formula & symmetry & system & theory & remark & result \\
\hline
Ru adatom on Ru/Si-terminated Pnma Ru2Si(010) & - & bulk-terminated surface & r²SCAN & not checked against measurements; its lowest form is Ru on Si's site plus Si adatom; may include the magnetism of the slab's underside; uses lower magnetic states in which it wasn't relaxed; this ideal face wouldn't be stable in equilibrium & Vineyard attempt frequency across [100] 27 THz; absolute value of the imaginary vibrational frequency at the transition state, across [100] 2.4 THz \\
zinc blende ZnO & - & variable-cell relaxation to zero stress & HSE06 on r2SCAN+rVV10 geometries & not checked against measurements & energy difference from the wurtzite phase, E − E$_{wurtzite}$ 22.9 meV per formula unit \\
Bi_Te defect in a free-standing 2H-MoTe$_2$ monolayer & - & - & rev-vdW-DF2 & not checked against measurements & formation energy in the 0 charge state from solid Bi and solid Te 1.45 eV \\
H penetration into IrAl(110) (Al/Ir termination) & - & the most weakly bound atom of an adsorbed layer of 9.8 H atoms/nm² (5 per cell), with the others left on the surface, from its most stable site on the surface to that up to 2.15 Å deep, no tunneling & rev-vdW-DF2 + harmonic transition-state theory & not checked against measurements; the saddle leads to a state with another adatom moved & rate constant at 200 °C expressed as log₁₀(k/s⁻¹) -0.8; rate constant at 300 °C expressed as log₁₀(k/s⁻¹) 1.6; rate constant at 400 °C expressed as log₁₀(k/s⁻¹) 3.3 \\
MoCl$_5$ adsorbed at the bare ($\bar{1}$11) face of monoclinic ZrO$_2$ & - & molecularly adsorbed at 0.75 per nm² & r2SCAN+rVV10 & at best metastable, as a reacted form is lower in r2SCAN+rVV10 & shortest adsorbate–surface Cl–Zr distance 2.68 angstrom; shortest adsorbate–surface Mo–O distance 1.79 angstrom; largest change in Mo-Cl bond length on adsorption 0.305 angstrom \\
Sc$_3$P$_2$ & Pnma, no. 62 & - & optB88-vdW//rev-vdW-DF2 & not checked against measurements & ΔG$_f$(200 °C) in the harmonic approximation, relative to solid Sc and black P -1.344 eV atom⁻¹; ΔG$_f$(300 °C) in the harmonic approximation, relative to solid Sc and black P -1.340 eV atom⁻¹; ΔG$_f$(400 °C) in the harmonic approximation, relative to solid Sc and black P -1.335 eV atom⁻¹ \\
the gas-phase dissociative electron attachment e⁻ + ScS → Sc + S⁻ & - & - & CCSD(T)//ωB97X-D3(BJ) & not checked against measurements & thermochemical threshold at 0 K 2.77 eV \\
wurtzite CoO(0001) with 5.7 bridging OH per nm² (a model of cobalt's native oxide) & - & reaction [C2H3O2]* + Ru(tmm)(CO)3 → [C2H3O2]Ru(tmm)(CO)2* + CO (Ru(tmm)(CO)3 = tricarbonyl(trimethylenemethane)ruthenium) at a full inhibitor layer of acetic acid (bound by AcOH + OH* → C2H3O2* + H2O; 5.7 per nm²), 1.40 nm² cell & HSE06-D3(BJ)//r2SCAN+rVV10 & not checked against measurements; an unconfirmed saddle & E$_{TS}$ − E(separated reactants) 1.84 eV; E$_{TS}$ − E$_{IS}$, with the adsorbed state as initial state (IS) 2.27 eV \\
isolated K atom on a suspended pristine 1H-WSe$_2$ monolayer & - & at its landing site & r2SCAN+rVV10 & the spin state depends on the k-mesh & Hirshfeld atomic spin moment, K 0.00 μB; net spin moment 1 μB \\
gas-phase reaction Ta(OMe)5 + H2 → TaH(OMe)4 + MeOH & - & - & r2SCAN-D4//PBE0-D3(BJ) & not checked against measurements; the saddle lies below the separated products & one-step barrier height in enthalpy at 298 K with respect to the free reactants 99.9 kJ/mol \\
SiCl$_3$CH$_3$* → SiCl$_2$CH$_3$* + Cl* step on the Si-terminated PtSi(011) slab (axes b < a < c) & - & - & harmonic transition-state theory on RPBE//rev-vdW-DF2 & the reactant is unbound in this method, so this means little & log10(k$_f$/s⁻¹) at 200 °C 3.2; log10(k$_f$/s⁻¹) at 300 °C 4.8; log10(k$_f$/s⁻¹) at 400 °C 5.9 \\
the reaction SiH3F* → SiH2F* + H* on Si-terminated C54-TiSi2(111) & - & - & harmonic transition-state theory on RPBE//rev-vdW-DF2 & DFT didn't follow the whole path; the saddle is mainly another motion than the bond's breaking & log10(k$_f$/s⁻¹) at 200 °C 9.5; log10(k$_f$/s⁻¹) at 300 °C 10.1; log10(k$_f$/s⁻¹) at 400 °C 10.5; log10(k$_{rev}$/s⁻¹) at 300 °C, per site at unit coverages 9.5; log₁₀ of the surface reaction probability per collision from the gas phase at 300 °C -6.6 \\
copper (Cu) & Fm$\bar{3}$m, no. 225 & Mg_Cu–S_Cu defect pair, 2.63 Å pair in a 108-site cell, parent sites 2.53 Å apart, 4 host atoms common to both first shells & PBEsol on rescaled r2SCAN geometries & the same calculation in r2SCAN missed its lab check on indium's pairs in Cu and Ag & binding energy E$_b$ (positive values indicate an attractive interaction) 0.169 eV \\
amorphous InGaZnO_x (In/Ga/Zn molar ratio 5/1/3) & - & O atom (bonded to 1 In and 2 Zn; 2.58 Å from the defect) at an O vacancy (charge +2; the missing O was bonded to 1 In, 1 Ga and 2 Zn; nearest metals Zn at 2.0 Å, Zn at 2.3 Å, In at 2.6 Å, Ga at 2.9 Å and Ga at 3.2 Å) & LAK on r2SCAN geometries & such values missed their lab check; a learned potential made the glass; includes a lasting rearrangement of the glass & electric quadrupole coupling constant C_Q of the O-17 nucleus 4.20 MHz \\
an adlayer of (CH3)3CN on Si-terminated tetragonal WSi2(112) & - & 1.66 nm² cell & r2SCAN+rVV10//rev-vdW-DF2 & not checked against measurements; the surface itself rearranges; a forced packing, past saturation & integral formation energy per adsorbate at 4.8 nm⁻² coverage, vs. CH$_4$(g), NH$_3$(g) and H$_2$(g) 3.48 eV \\
gas-phase ligand exchange Ni(CH2CHCH2)Cp + SiH2Cl2 → NiCpCl + SiH2ClCH2CHCH2 & - & - & transition-state theory with Eckart tunneling on PW6B95-D3(BJ)//ωB97X-D3(BJ) & not checked against measurements; needs a change of spin, so may be far slower & log10(k$_∞$/cm³ molecule⁻¹ s⁻¹) at 100 °C on the triplet surface -24.9; log10(k$_∞$/cm³ molecule⁻¹ s⁻¹) at 200 °C on the triplet surface -22.7; log10(k$_∞$/cm³ molecule⁻¹ s⁻¹) at 300 °C on the triplet surface -21.2; log10(k$_∞$/cm³ molecule⁻¹ s⁻¹) at 400 °C on the triplet surface -20.2 \\
freestanding MgO thin film with (210) surfaces and 11 cation layers derived from the Fm-3m rocksalt structure & - & nothing adsorbed on either face & one-shot HSE06 on r2SCAN+rVV10 orbitals and geometries & not checked against measurements; the k-mesh can miss a band edge & mean IE of the two faces 6.40 eV; χ (mean of both faces) 1.68 eV; computed energy gap (counting any surface states) 4.71 eV \\
clean Ru(0001) & - & reaction [CH3O3S]* + Ru(tmm)(CO)3 → [CH3O3S]Ru(tmm)(CO)2* + CO (Ru(tmm)(CO)3 = tricarbonyl(trimethylenemethane)ruthenium) at a full inhibitor layer of methanesulfonic acid (bound by MeSO3H → CH3SO3* + ½ H2; 5.7 per nm²), 1.57 nm² surface unit cell & optB88-vdW//r2SCAN+rVV10 & not checked against measurements; an unconfirmed saddle & E$_{TS}$ − E(separated reactants) 1.00 eV; E$_{TS}$ − E$_{IS}$, with the adsorbed state as initial state (IS) 1.52 eV \\
normal spinel magnesium aluminate & - & substitutional gallium impurity at the aluminum site, μ$_i$ = μ$_i$(pure element) for every species & r2SCAN with HSE06 band edges & not checked against measurements & E$_{form}$ (E$_F$ at midgap) 3.16 eV; preferred defect charge q with the electron chemical potential at mid-gap 0.00 e \\
gaseous InH2(NH3) & - & name: amminedihydridoindium & r2SCAN-D4//ωB97X-D3(BJ) & not checked against measurements & IP_vert 6.64 eV; IP_ad 5.70 eV; E(neutral) − E(anion) with both at the neutral equilibrium geometry 0.24 eV; adiabatic electron affinity (anion is a weakly bound complex of fragments) 0.95 eV; anion VDE (anion is a weakly bound complex of fragments) 1.79 eV \\
C-for-Se substitution in suspended single-layer penta-PdSe$_2$ & - & - & dielectric-dependent range-separated hybrid r2SCAN & such values missed their lab check & ε(0/−) − E$_v$ 2.42 eV; E$_c$ − ε(0/−) 0.39 eV; charge-state transition energy E(0/-1) on the absolute vacuum scale -3.88 eV \\
reaction Ti(NH2)CpCl2* → Ti(NH2)CpCl* + Cl* on N/Ti-terminated TiN(100) & - & - & harmonic transition-state theory on optB88-vdW//rev-vdW-DF2 & the same calculation in rev-vdW-DF2 missed its lab check on barriers & log10(k$_f$/s⁻¹) at 200 °C 11.2; log10(k$_f$/s⁻¹) at 300 °C 11.5; log10(k$_f$/s⁻¹) at 400 °C 11.6; log10(k$_{rev}$/s⁻¹) at 300 °C, per site at unit coverages 8.6 \\
clean Mo(110) & - & N atom (in C2H6N; bonded to 2 C, and to 2 Mo of the surface) of the adsorbed product of the step Hf(NMe2)4 → Hf(NMe2)3* + NMe2*, surface concentration Γ = 0.89 nm⁻² & RPBE ΔSCF on r2SCAN+rVV10 geometries & not checked against measurements; the product may have lower forms & N 1s CLS (reference: N bonded to 2 C and Hf in gaseous Hf(NMe2)4, adsorbate-free surface WF added) 0.06 eV \\
interstitial Re in amorphous Ta$_{36}$Si$_{14}$N$_{50}$ & - & geometry-optimized from the largest cavities, site average & r²SCAN & a learned potential made the glass & Q$_B$(Re) at the TS of the lowest-E$_a$ hop 0.43 e; atoms-in-molecules (AIM) volume of Re at the saddle of the easiest diffusion jump 17.7 Å³; magnetic moment of Re at the easiest hop's saddle 0.3 μB; nearest-neighbor distance of Re at the saddle point of the lowest-barrier hop 2.03 angstrom \\